Simulation summary

## Br2Cs in C2/m, #12
PBEsol results
wavenumber of the lowest-lying optical phonon at the Brillouin zone centre (negative if imaginary): 14.72 cm⁻¹

## CoFe2Ni2Pt in P4mm, #99, -0.8% biaxial strain in the (110) plane
r2SCAN results
wavenumber of the lowest-lying optical phonon at the Brillouin zone centre (negative if imaginary): -177.8 cm⁻¹

## Co3GaSc2 in R-3m, #166, at 5 GPa
HSE03 results
wavenumber of the lowest-lying optical phonon at the Brillouin zone centre (negative if imaginary): 102.3 cm⁻¹

## Ga (elemental gallium) in Cmcm, #63, at 9 GPa
PET-OMat-S (machine-learned potential) results
remark: doubtful: it relaxed to a cell whose proportions differ from the given one's by over 8%
wavenumber of the lowest-lying optical phonon at the Brillouin zone centre (negative if imaginary): 67.76 cm⁻¹

## C5Si2TiW2 in R3m, #160, +3% uniaxial strain along [0001]
r2SCAN results
wavenumber of the lowest-lying optical phonon at the Brillouin zone centre (negative if imaginary): 50.23 cm⁻¹

## ZrNbSi2 in P21/m
PBEsol results
wavenumber of the lowest-lying optical phonon at the Brillouin zone centre (negative if imaginary): 140.8 cm⁻¹
electron-phonon mass enhancement parameter λ: 0.433
conduction-electron mean free path at 300 K: 5.631 nm

## V2AlC (vanadium aluminium carbide) in R-3m, #166
PET-OMAD-S (machine-learned potential) results
wavenumber of the lowest-lying optical phonon at the Brillouin zone centre (negative if imaginary): 177.5 cm⁻¹

## CoMo3 in Immm, +1% uniaxial strain along [001], other dimensions held
SevenNet-l3i5 (machine-learned potential) results
wavenumber of the lowest-lying optical phonon at the Brillouin zone centre (negative if imaginary): 71.46 cm⁻¹